Within r2SCAN+rVV10, a loss peak (mostly the O-H stretch of OH bonded to Hf; the lower in wavenumber of 2 such) in the infrared difference spectrum (after less before, reacting groups only, field normal to the surface, 20 cm-1 line width) of the step Hf-O-H* + ZrCl4 → Hf-O-ZrCl3* + HCl (earlier: HfCl4 binds at O-H and loses Cl as HCl, then H2O replaces the grafted group's Cl with OH, releasing HCl (three times)) on α-cristobalite SiO2(101) with 4.9 single silanols per nm² (1.6 nm² cell) (remark: not checked against measurements; the product may have lower forms) is found to have a loss of infrared intensity per cell, expressed as that of a single line of equal height of 18 km/mol.

A loss peak (mostly the Si-H stretch of SiH bonded to Ge and two Si) in the infrared difference spectrum (after less before, reacting groups only, field normal to the surface, 20 cm-1 line width) of the step H* + H* → H2(g) (at the two atoms of one dimer (Si-H and Ge-H)) on slab of Si(001) with an otherwise unterminated 2×1 surface (2.4 nm² cell) was studied in r2SCAN+rVV10 (remark: not checked against measurements; this method's intensities are noisy on Si and Ge, and weak ones by twofold or more; the product may have lower forms), where its loss of infrared intensity per cell, expressed as that of a single line of equal height equals 15 km/mol.